Computed values

formula  space group  system  functional  remark  result
4H-SiC  -  Ga-S pair (Ga_Si–S_C), 4H polytype, charge 0, spin 1/2, on the hexagonal site of C and the hexagonal site of Si, about C1 symmetry, nucleus: Si with 3 C at 1.83 to 1.84 Å and 1 S at 2.19 Å, with the most spin  r²SCAN on HSE06 geometries  may not be the lowest state of this charge; the cell is far too small for this state; sensitive to the k-mesh  spin density integrated over the atom's Voronoi cell 0.126 electrons
beta-Si3N4  -  Al-Al pair (Al_Si–Al_Si), charge -1, spin 1/2, about Cs symmetry, nucleus: Si with 4 N at 1.69 to 1.75 Å, 4.4 Å from the atom with the most spin, mean of 2 alike  PBEsol on HSE06 geometries  -  spin density integrated over the atom's Voronoi cell 0.000 electrons
GaAs  -  Be-vacancy pair (Be_Ga–V_As), charge +1, spin 1/2, about Cs symmetry, nucleus: Ga with 4 As at 2.45 to 2.48 Å, 4.04 Å from the atom with the most spin, mean of 2 alike  PBEsol on HSE06 geometries  this charge is never the stable one  spin density integrated over the atom's Voronoi cell 0.016 electrons
sapphire (Al2O3)  -  Hf-vacancy pair (Hf_Al–V_Al), charge -1, spin 1/2, about C1 symmetry, nucleus: Hf with 6 O at 1.89 to 2.23 Å, part of the defect, 7.06 Å from the atom with the most spin  DD-PBE0 on HSE06 geometries  -  spin density integrated over the atom's Voronoi cell 0.000 electrons
zinc-blende Si0.5Ge0.5  F-43m  W-for-Si substitution, an ordered alloy, charge 0, spin 1, about Td symmetry, nucleus: Si with 4 Ge at 2.40 Å, 3.95 Å from the atom with the most spin, mean of 12 alike  r²SCAN on HSE06 geometries  -  spin density integrated over the atom's Voronoi cell 0.020 electrons
ordered Hf0.5Zr0.5O2  Pc  Si-Si pair (Si_Hf–Si_Hf), polar orthorhombic phase, Hf and Zr in alternate (001) planes, charge +1, spin 1/2, about C1 symmetry, nucleus: Si with 5 O at 1.68 to 1.81 Å, part of the defect, 1.81 Å from the atom with the most spin  HSE  a lower, rearranged state exists  spin density integrated over the atom's Voronoi cell -0.014 electrons; s-orbital spin population in the atom's PAW sphere -0.004 electrons; p contribution to the site's PAW-sphere spin magnetisation -0.008 electrons; integrated d spin density inside the atomic PAW sphere -0.003 electrons
polar orthorhombic HfO2  Pca21  F-Sr pair (F_O–Sr_Hf), charge 0, spin 1/2, on the O site with 3 Hf at a mean 2.10 Å, about C1 symmetry, nucleus: Hf with 7 O at 2.01 to 2.33 Å, 2.08 Å from the atom with the most spin  r²SCAN on HSE06 geometries  this charge is never the stable one; the electron may be partly the host's own  spin density integrated over the atom's Voronoi cell -0.010 electrons
zircon-type ZrSiO4  -  N-N pair (N_O–N_O), charge +1, spin 1/2, about C1 symmetry, nucleus: Si with 3 O at 1.60 to 1.61 Å and 1 N at 1.78 Å, 1.78 Å from the atom with the most spin  r²SCAN on HSE06 geometries  a lower, rearranged state exists  spin density integrated over the atom's Voronoi cell 0.008 electrons